When Li₂CeYTe₄ (P2/m, #10) is calculated with r2SCAN+rVV10, the electron density of states mass is 0.79 m_e, the effective density of conduction states at 300 K is 1.8e+19 per cm³, the distance to the next conduction band of its spin is 0.02 eV, the hole density of states mass is 28 m_e, the effective density of valence states at 300 K is 3.6e+21 per cm³ and the distance to the next valence band of its spin is 0.64 eV.
When CeBr8 (C2/c) is calculated with HSE, the calculated band gap is 1.58 eV.
When Sc6IrCu2 (Immm) is calculated with r²SCAN, the interband ε2 (0.5 eV) is 57, the interband ε2 (0.75 eV) is 43, the interband ε2 (1 eV) is 32, the interband ε2 (1.25 eV) is 25, the interband ε2 (1.5 eV) is 26 and the interband ε2 (2 eV) is 21.
When AgMgCo2F8 (Amm2) is calculated with r2SCAN+U, the nearest neighbours (Co–F) is 1.98 Å, the nearest neighbours (Mg–F) is 1.98 Å and the nearest neighbours (Ag–F) is 2.11 Å.
We ran r²SCAN on Rb₃Sr₂PaO₆ (C2/m, #12) and found that its electron density of states mass is 13 m_e, its effective density of conduction states at 300 K is 1.1e+21 per cm³, its distance to the next conduction band is 0.40 eV, its hole mass is 4.1 m_e, its hole density of states mass is 8.3 m_e and its effective density of valence states at 300 K is 6e+20 per cm³.
When RbAuPaTe3 (Cmcm) is calculated with r2SCAN+rVV10, the mean electron mass is 6.50 m_e.
We ran r²SCAN on CuNiSbS4 (Imma) and found that its hole mass (along b) is 0.67 m_e, its hole mass (along a) is 1.3 m_e and its hole mass (along c) is 3.2 m_e.
We ran r2SCAN+rVV10 on Gd₂(C₃H₂O₆)₃·6H₂O (R32, #155) and found that its bulk modulus is 41 GPa.
We ran r²SCAN on HfCu₅Zn₇ (Imm2, #44) and found that its mean Bader basin volume (Hf) is 15.3 Å³, its mean Bader basin volume (Cu) is 12.8 Å³ and its mean Bader basin volume (Zn) is 13.7 Å³.
We ran r²SCAN on La₂Sn₃ (P4/mbm, #127) and found that its states at the Fermi level is 0.45 per eV per atom.
When SrIn(PO₄)₂ (C2/m, #12) is calculated with r²SCAN (remark: metallic, and in good metals electrons carry most of the heat), the bulk over shear modulus is 1.84, the longitudinal sound speed is 5.17 km/s, the transverse sound speed is 2.90 km/s, the mean sound speed is 3.23 km/s, the Debye temperature is 400 K and the minimum lattice thermal conductivity is 1.1 W/(m K).
When Co₂TiGa (P4/mmm, #123) is calculated with r²SCAN, the reflectance (450 nm) is 55 %, the reflectance (550 nm) is 56 %, the reflectance (633 nm) is 52 % and the reflectance (650 nm) is 51 %.
When PrCrGe₃ (P6₃/mmc, #194) is calculated with r²SCAN, the unscreened plasma energy of free electrons is 2.17 eV, the least unscreened plasma energy over polarisations is 1.41 eV, the lowest plasmon is 15.84 eV, the sunlight absorbed by an opaque piece is 45 %, the daylight through a 10 nm film is 15 % and the width of hyperbolic range is 0.00 eV.
When Ca₃La₄ (I4/mmm, #139) is calculated with r²SCAN, the log moment slope with log volume is 2.40 and the hydrostatic bulk modulus is 20.2 GPa.
When indium(III) fluoride (InF₃) (Pm3̄m, #221) is calculated with r2SCAN shifted to the HSE06 gap, the onset of direct absorption at 10 per μm is 7.58 eV, the direct absorption at 589 nm is 0.00 per μm and the efficiency of an ideal solar cell 0.5 μm thick by direct absorption is 0.0 %.
When Sc₁₂Cu₅Bi (Immm, #71) is calculated with r²SCAN, the net moment is 0.07 μB/atom.
When Ti2MnIr (Fm-3m) is calculated with r²SCAN, the mean Bader basin volume (Ti) is 9.1 Å³, the mean Bader basin volume (Mn) is 14.1 Å³ and the mean Bader basin volume (Ir) is 23.5 Å³.
We ran r²SCAN on La₂Ni₃ (Immm, #71) and found that its plasma frequency is 2.81 eV, its rms Fermi velocity is 3.34 ×10⁵ m/s, its resistivity times mean free path is 22.0 ×10⁻¹⁶ Ω m², its lowest plasma frequency is 2.27 eV, its highest plasma frequency is 3.16 eV and its resistivity times mean free path along best axis is 17.7 ×10⁻¹⁶ Ω m².
When KNa₂At₃ (I4/mmm, #139) is calculated with r2SCAN+rVV10, the mean Bader basin volume (K) is 21.3 Å³, the mean Bader basin volume (Na) is 11.3 Å³ and the mean Bader basin volume (At) is 64.5 Å³.
We ran r²SCAN on TlCu₆O₈I (Fm3̄m, #225) and found that its mean Bader basin volume (Tl) is 13.8 Å³, its mean Bader basin volume (Cu) is 10.1 Å³, its mean Bader basin volume (I) is 35.5 Å³ and its mean Bader basin volume (O) is 10.9 Å³.
We ran r²SCAN on YRuPtGe₂ (I4̄m2, #119) and found that its states at the Fermi level is 0.39 per eV per atom.
When Mn₃B₄ (Immm, #71) is calculated with r²SCAN, the log moment slope with log volume is 1.11 and the hydrostatic bulk modulus is 239 GPa.
We ran r²SCAN on Hf2Zn2Ga (Cmmm) and found that its shear modulus is 71.2 GPa, its Young's modulus is 179 GPa, its Poisson ratio is 0.26, its density is 10.9 g/cm³, its hydrostatic bulk modulus is 123 GPa and its universal anisotropy index is 0.28.
When Ga₃AsTe₃ (Pmn2₁, #31) is calculated with r2SCAN+rVV10, the electrons per atom (filled shells, Ga 4s) is 1.1, the band centre from the valence band top (filled shells, Ga 4s) is -7.87 eV, the electrons per atom (filled shells, Ga 4p) is 1.9, the electrons per atom (filled shells, As 4s) is 1.5, the band centre from the valence band top (filled shells, As 4s) is -12.06 eV and the electrons per atom (filled shells, As 4p) is 3.6.